LiRbTe<sub>2</sub>Zn (No. 119) by EV93 -> mean electron effective mass 0.23 m_e
InNi<sub>2</sub>Sn<sub>3</sub> (No. 224) by HSE06 -> computed band gap 0.00 eV
MnPbSb2O8 (Cmmm) by r²SCAN -> net magnetic moment 0.29 μB/atom
Ti2Al3Co3 (R-3m) by r²SCAN -> density 5.587 g/cm³, mean distance to the nearest neighbour 2.465 Å, lattice constant a 5.366 Å, lattice constant c 25.28 Å, mean distance from the Co site to its 12 nearest neighbours 2.597 Å
AgAuLa<sub>6</sub>O<sub>12</sub> (No. 12) by HSE06 -> volume 15.4 Å³/atom
C<sub>16</sub>H<sub>4</sub>F<sub>10</sub>N<sub>4</sub> (No. 2) by r2SCAN+rVV10 -> computed smallest direct gap 2.283 eV
Ca<sub>2</sub>IP (No. 156) by GW (G0W0 from PBE) -> computed smallest direct gap 3.386 eV
Al<sub>5</sub>As<sub>4</sub>InP<sub>2</sub> (No. 156), at 0.5 GPa by HSE06 -> volume 22.7 Å³/atom
Cd4GeSiO8 (P2/m), on the lattice of Cd4SnSiO8 by LAK -> computed smallest direct gap 1.291 eV
AsS<sub>3</sub>Tl<sub>3</sub> (No. 160), -1.6% biaxial strain in the (0001) plane by PBEsol (remark: doubtful) -> mean electronic relative permittivity 11.76, long-wavelength refractive index (mean over directions) 3.430
AuCaGeNaS<sub>4</sub> (No. 5) by HSE06 -> mean electron effective mass 0.59 m_e
C<sub>7</sub>H<sub>7</sub>NO<sub>2</sub>Te<sub>4</sub> (No. 14) by rVV10 -> lowest optical phonon at the zone centre (negative if imaginary) 12.00 cm⁻¹